First-principles data

When a surface Al atom (bonded to F and 3 O, and to Cl of the adsorbate; 3.5 Å below the adsorbate-free surface's top heavy atom) beside intact adsorbed TaCl5 on amorphous Al2O3 with 7.2 F per nm² (coverage 0.90 per nm²) is calculated with r²SCAN+rVV10 (remark: one small patch, and a learned potential made the glass; the surface is metastable, as it has a lower form; a bond of the surface opens), the d(Al–F) is 1.77 Å, the Al-O bond length (min) is 1.79 Å, the maximum Al–O bond length is 1.87 Å and the interatomic distance of the Al-Cl bond (substrate to adsorbate) is 2.31 Å.